Computed values

[HSE06 hybrid DFT] Co2Ag (P-3m1), (10-10) face, 4.5 Å thick film (remark: doubtful: it includes the strain energy of another functional's geometry): surface energy = 1.25 J/m2
[OFR2] TiNbCo4Al2 (P-4m2), Ta incorporated on the Ti sublattice (Ta_{Ti}), 1 of 4 replaced (remark: doubtful: it includes the strain energy of another functional's geometry): substitution energy = 0.67 eV
[rVV10] CaGe3S4 (Pm), neutral vacancy on the S sublattice (V_{S}) (site 4 of 4), 32-atom supercell, referenced to the pure elements: defect formation energy = 2.50 eV
[SOGGA] Mo3Re2S7Te3 (Cm), sheet, 2 layers: density of states within about 0.2 eV of the Fermi level = 0.179 states/eV per atom
[r²SCAN+rVV10] PbSn3SeS3 (Cm): hole mass (harmonic mean over directions) = 0.180 m_e, energy of mixing from PbSn3S4 and PbSn3Se4 in the Pm structure = 3.234 meV/atom
[DFT (PBEsol)] HfFeIr2CoNiGa2 (I212121): density = 13.59 g/cm³, mean distance to the nearest neighbour = 2.550 Å, lattice constant a = 5.610 Å, lattice constant b = 5.615 Å, lattice constant c = 13.59 Å, mean distance from Co to its 13 nearest neighbours = 2.710 Å
[DFT (PBEsol)] Sc3Ir2Zn (P4/mmm), (101) face, 12.1 Å thick film: density of states within about 0.2 eV of the Fermi level = 0.668 states/eV per atom
[AM05] GeTe2 (C2/c), (001) surface, 14.4 Å film: theoretical smallest direct gap = 0.597 eV